First-principles data

scalar-relativistic r²SCAN gives the isolated neutral In–Sn diatomic system (projectile: In, target: Sn at rest, energy: lab frame, scattering: classical, potential: repulsive part, state: lowest found) (remark: not checked against measurements) a nuclear stopping power per unit atomic number density at 197 eV of 535 eV Å², a nuclear stopping power per unit atomic number density at 590 eV of 1060 eV Å², a nuclear stopping power per unit atomic number density at 1967 eV of 1990 eV Å² and a nuclear stopping power per unit atomic number density at 5902 eV of 3240 eV Å².
scalar-relativistic r²SCAN gives the isolated neutral Se–Ta diatomic system (projectile: Se, target: Ta at rest, energy: lab frame, scattering: classical, potential: repulsive part, state: lowest found) (remark: not checked against measurements) a nuclear stopping power per unit atomic number density at 144 eV of 290 eV Å², a nuclear stopping power per unit atomic number density at 431 eV of 556 eV Å², a nuclear stopping power per unit atomic number density at 1436 eV of 1040 eV Å² and a nuclear stopping power per unit atomic number density at 4309 eV of 1750 eV Å².
scalar-relativistic r²SCAN gives the isolated neutral Ge–In diatomic system (projectile: In, target: Ge at rest, energy: lab frame, scattering: classical, potential: repulsive part, state: lowest found) (remark: not checked against measurements; the basis may hold a barely bound electron too tightly) a nuclear stopping power per unit atomic number density at 7743 eV of 3110 eV Å².
scalar-relativistic r²SCAN predicts that the isolated neutral Mn–Y diatomic system (projectile: Mn, target: Y at rest, energy: lab frame, scattering: classical, potential: repulsive part, state: lowest found) (remark: not checked against measurements) has a nuclear stopping power per unit atomic number density at 162 eV of 277 eV Å², a nuclear stopping power per unit atomic number density at 485 eV of 539 eV Å², a nuclear stopping power per unit atomic number density at 1618 eV of 1010 eV Å² and a nuclear stopping power per unit atomic number density at 4854 eV of 1550 eV Å².
scalar-relativistic r²SCAN gives an isolated pair of neutral N and V atoms (lowest electronic state found, classical scattering by the repulsive part of the potential, N striking V at rest, by laboratory energy) (remark: not checked against measurements) a nuclear stopping power per unit atomic number density at 127 eV of 81.9 eV Å², a nuclear stopping power per unit atomic number density at 382 eV of 147 eV Å², a nuclear stopping power per unit atomic number density at 1275 eV of 229 eV Å² and a nuclear stopping power per unit atomic number density at 3825 eV of 278 eV Å².
scalar-relativistic r²SCAN gives the isolated neutral Cr–Se diatomic system (projectile: Se, target: Cr at rest, energy: lab frame, scattering: classical, potential: repulsive part, state: lowest found) (remark: not checked against measurements) a nuclear stopping power per unit atomic number density at 252 eV of 460 eV Å², a nuclear stopping power per unit atomic number density at 756 eV of 851 eV Å², a nuclear stopping power per unit atomic number density at 2519 eV of 1450 eV Å² and a nuclear stopping power per unit atomic number density at 7556 eV of 2170 eV Å².
scalar-relativistic r²SCAN predicts that the isolated neutral Be–Pt diatomic system (projectile: Pt, target: Be at rest, energy: lab frame, scattering: classical, potential: repulsive part, state: lowest found) (remark: not checked against measurements) has a nuclear stopping power per unit atomic number density at 2265 eV of 460 eV Å², a nuclear stopping power per unit atomic number density at 6794 eV of 786 eV Å², a nuclear stopping power per unit atomic number density at 22647 eV of 1230 eV Å² and a nuclear stopping power per unit atomic number density at 67940 eV of 1640 eV Å².
scalar-relativistic r²SCAN predicts that an isolated pair of neutral Cs and Tl atoms (lowest electronic state found, classical scattering by the repulsive part of the potential, Cs striking Tl at rest, by laboratory energy) (remark: not checked against measurements) has a nuclear stopping power per unit atomic number density at 165 eV of 499 eV Å², a nuclear stopping power per unit atomic number density at 495 eV of 962 eV Å², a nuclear stopping power per unit atomic number density at 1650 eV of 1860 eV Å² and a nuclear stopping power per unit atomic number density at 4951 eV of 3110 eV Å².
scalar-relativistic r²SCAN gives an isolated pair of neutral Sr and Mo atoms (lowest electronic state found, classical scattering by the repulsive part of the potential, Sr striking Mo at rest, by laboratory energy) (remark: not checked against measurements) a nuclear stopping power per unit atomic number density at 191 eV of 458 eV Å², a nuclear stopping power per unit atomic number density at 574 eV of 879 eV Å², a nuclear stopping power per unit atomic number density at 1913 eV of 1600 eV Å² and a nuclear stopping power per unit atomic number density at 5740 eV of 2480 eV Å².
scalar-relativistic r²SCAN gives the isolated neutral Na–Al diatomic system (projectile: Na, target: Al at rest, energy: lab frame, scattering: classical, potential: repulsive part, state: lowest found) (remark: not checked against measurements) a nuclear stopping power per unit atomic number density at 185 eV of 213 eV Å², a nuclear stopping power per unit atomic number density at 556 eV of 361 eV Å², a nuclear stopping power per unit atomic number density at 1852 eV of 487 eV Å² and a nuclear stopping power per unit atomic number density at 5556 eV of 581 eV Å².
scalar-relativistic r²SCAN predicts that an isolated pair of neutral Cr and Pb atoms (lowest electronic state found, classical scattering by the repulsive part of the potential, Cr striking Pb at rest, by laboratory energy) (remark: not checked against measurements) has a nuclear stopping power per unit atomic number density at 125 eV of 198 eV Å², a nuclear stopping power per unit atomic number density at 375 eV of 365 eV Å², a nuclear stopping power per unit atomic number density at 1251 eV of 661 eV Å² and a nuclear stopping power per unit atomic number density at 3753 eV of 1080 eV Å².
scalar-relativistic r²SCAN predicts that the isolated neutral Mg–As diatomic system (projectile: Mg, target: As at rest, energy: lab frame, scattering: classical, potential: repulsive part, state: lowest found) (remark: not checked against measurements) has a nuclear stopping power per unit atomic number density at 132 eV of 150 eV Å², a nuclear stopping power per unit atomic number density at 397 eV of 262 eV Å², a nuclear stopping power per unit atomic number density at 1324 eV of 433 eV Å² and a nuclear stopping power per unit atomic number density at 3973 eV of 593 eV Å².
scalar-relativistic r²SCAN gives the isolated neutral O–Rh diatomic system (projectile: Rh, target: O at rest, energy: lab frame, scattering: classical, potential: repulsive part, state: lowest found) (remark: not checked against measurements) a nuclear stopping power per unit atomic number density at 743 eV of 435 eV Å², a nuclear stopping power per unit atomic number density at 2230 eV of 809 eV Å², a nuclear stopping power per unit atomic number density at 7432 eV of 1410 eV Å² and a nuclear stopping power per unit atomic number density at 22296 eV of 1940 eV Å².
scalar-relativistic r²SCAN gives an isolated pair of neutral Ge and Kr atoms (lowest electronic state found, classical scattering by the repulsive part of the potential, Ge striking Kr at rest, by laboratory energy) (remark: not checked against measurements) a nuclear stopping power per unit atomic number density at 187 eV of 401 eV Å², a nuclear stopping power per unit atomic number density at 560 eV of 718 eV Å², a nuclear stopping power per unit atomic number density at 1867 eV of 1310 eV Å² and a nuclear stopping power per unit atomic number density at 5600 eV of 2050 eV Å².
scalar-relativistic r²SCAN predicts that the isolated neutral I–Bi diatomic system (projectile: Bi, target: I at rest, energy: lab frame, scattering: classical, potential: repulsive part, state: lowest found) (remark: not checked against measurements) has a nuclear stopping power per unit atomic number density at 265 eV of 800 eV Å², a nuclear stopping power per unit atomic number density at 794 eV of 1550 eV Å², a nuclear stopping power per unit atomic number density at 2647 eV of 2980 eV Å² and a nuclear stopping power per unit atomic number density at 7940 eV of 4960 eV Å².
scalar-relativistic r²SCAN predicts that an isolated pair of neutral Br and Ta atoms (lowest electronic state found, classical scattering by the repulsive part of the potential, Br striking Ta at rest, by laboratory energy) (remark: not checked against measurements) has a nuclear stopping power per unit atomic number density at 144 eV of 300 eV Å², a nuclear stopping power per unit atomic number density at 432 eV of 574 eV Å², a nuclear stopping power per unit atomic number density at 1442 eV of 1070 eV Å² and a nuclear stopping power per unit atomic number density at 4325 eV of 1790 eV Å².
scalar-relativistic r²SCAN gives the isolated neutral Al–Os diatomic system (projectile: Os, target: Al at rest, energy: lab frame, scattering: classical, potential: repulsive part, state: lowest found) (remark: not checked against measurements) a nuclear stopping power per unit atomic number density at 805 eV of 671 eV Å², a nuclear stopping power per unit atomic number density at 2415 eV of 1240 eV Å², a nuclear stopping power per unit atomic number density at 8050 eV of 2150 eV Å² and a nuclear stopping power per unit atomic number density at 24151 eV of 3270 eV Å².
scalar-relativistic r²SCAN gives the isolated neutral Pd–La diatomic system (projectile: Pd, target: La at rest, energy: lab frame, scattering: classical, potential: repulsive part, state: lowest found) (remark: not checked against measurements) a nuclear stopping power per unit atomic number density at 177 eV of 439 eV Å², a nuclear stopping power per unit atomic number density at 530 eV of 892 eV Å², a nuclear stopping power per unit atomic number density at 1766 eV of 1740 eV Å² and a nuclear stopping power per unit atomic number density at 5298 eV of 2850 eV Å².
scalar-relativistic r²SCAN predicts that an isolated pair of neutral Ne and Ag atoms (lowest electronic state found, classical scattering by the repulsive part of the potential, Ag striking Ne at rest, by laboratory energy) (remark: not checked against measurements) has a nuclear stopping power per unit atomic number density at 635 eV of 558 eV Å², a nuclear stopping power per unit atomic number density at 1904 eV of 976 eV Å², a nuclear stopping power per unit atomic number density at 6345 eV of 1620 eV Å² and a nuclear stopping power per unit atomic number density at 19036 eV of 2280 eV Å².
scalar-relativistic r²SCAN gives an isolated pair of neutral Ti and Cr atoms (lowest electronic state found, classical scattering by the repulsive part of the potential, Cr striking Ti at rest, by laboratory energy) (remark: not checked against measurements) a nuclear stopping power per unit atomic number density at 209 eV of 295 eV Å², a nuclear stopping power per unit atomic number density at 626 eV of 555 eV Å², a nuclear stopping power per unit atomic number density at 2086 eV of 1020 eV Å² and a nuclear stopping power per unit atomic number density at 6259 eV of 1490 eV Å².
scalar-relativistic r²SCAN predicts that the isolated neutral Ne–I diatomic system (projectile: I, target: Ne at rest, energy: lab frame, scattering: classical, potential: repulsive part, state: lowest found) (remark: not checked against measurements) has a nuclear stopping power per unit atomic number density at 729 eV of 603 eV Å², a nuclear stopping power per unit atomic number density at 2187 eV of 1100 eV Å², a nuclear stopping power per unit atomic number density at 7289 eV of 1800 eV Å² and a nuclear stopping power per unit atomic number density at 21866 eV of 2530 eV Å².
scalar-relativistic r²SCAN predicts that the isolated neutral Sr–Cs diatomic system (projectile: Cs, target: Sr at rest, energy: lab frame, scattering: classical, potential: repulsive part, state: lowest found) (remark: not checked against measurements) has a nuclear stopping power per unit atomic number density at 252 eV of 745 eV Å², a nuclear stopping power per unit atomic number density at 755 eV of 1320 eV Å², a nuclear stopping power per unit atomic number density at 2517 eV of 2300 eV Å² and a nuclear stopping power per unit atomic number density at 7551 eV of 3650 eV Å².
scalar-relativistic r²SCAN gives the isolated neutral C–W diatomic system (projectile: W, target: C at rest, energy: lab frame, scattering: classical, potential: repulsive part, state: lowest found) (remark: not checked against measurements) a nuclear stopping power per unit atomic number density at 1631 eV of 483 eV Å², a nuclear stopping power per unit atomic number density at 4892 eV of 887 eV Å², a nuclear stopping power per unit atomic number density at 16306 eV of 1480 eV Å² and a nuclear stopping power per unit atomic number density at 48918 eV of 2080 eV Å².
scalar-relativistic r²SCAN predicts that the isolated neutral P–Ti diatomic system (projectile: P, target: Ti at rest, energy: lab frame, scattering: classical, potential: repulsive part, state: lowest found) (remark: not checked against measurements) has a nuclear stopping power per unit atomic number density at 165 eV of 248 eV Å², a nuclear stopping power per unit atomic number density at 494 eV of 443 eV Å², a nuclear stopping power per unit atomic number density at 1647 eV of 667 eV Å² and a nuclear stopping power per unit atomic number density at 4941 eV of 885 eV Å².